Simulation summary

Ti₂Co₃Si (P6₃/mmc, No. 194) was studied in r2SCAN + SOC, where its μ_orb of Co (spins ∥ c) equals 0.013 μ_B, its orbital moment per Ti atom (M ∥ a) equals -0.005 μ_B and its orbital moment per Co atom (M ∥ a) equals 0.013 μ_B.

MnPd₃In₂ (P4/mmm, No. 123) was studied in r2SCAN + SOC, where its μ_orb of Mn (spins ∥ c) equals 0.014 μ_B and its orbital moment per Mn atom (M ∥ a) equals 0.010 μ_B.

Within r2SCAN + SOC, Sc2Fe3Cu (P63/mmc) is found to have a μ_orb of Fe (spins ∥ c) of 0.054 μ_B and an orbital moment per Fe atom (M ∥ a) of 0.045 μ_B.

Fe5Pt4 (I4/mmm) was studied in r2SCAN + SOC, where its μ_orb of Pt (spins ∥ c) equals 0.092 μ_B and its orbital moment per Pt atom (M ∥ a) equals 0.086 μ_B.

MnRhPtCu (F-43m) was studied in r2SCAN + SOC, where its orbital magnetic moment of platinum with spins along [110] equals 0.013 μ_B.

BaZnMnTe₃ (Cmcm, No. 63) was studied in r2SCAN + SOC, where its μ_orb of Mn (spins ∥ c) equals 0.025 μ_B and its Mn orbital moment for magnetization along the b axis equals 0.025 μ_B.

Within r2SCAN + SOC, C₈H₁₀Br₂MnN₄O₂ (C2/c, No. 15) is found to have an orbital magnetic moment of manganese with spins along [−0.69 0 1] of 0.009 μ_B and a Mn orbital moment for magnetization along the b axis of 0.005 μ_B.

LuFe₄Ge₂ (Pnnm, No. 58) was studied in r2SCAN + SOC, where its Lu orbital moment for magnetization along the b axis equals -0.019 μ_B and its orbital moment per Lu atom (M ∥ a) equals -0.020 μ_B.